DFT results

* CoSi2 in Fm-3m, no. 225, He trapped at a vacancy of Si, He with 7 Si and 6 Co neighbors: RPBE on rescaled r2SCAN geometries (remark: not checked against measurements; a site further from the vacancy may bind it more) interstitial He–vacancy binding energy without zero-point correction (positive = attractive) 0.02 eV, trapping energy of interstitial helium at the vacancy (positive if trapping is favourable, including r2SCAN zero-point energy) 0.03 eV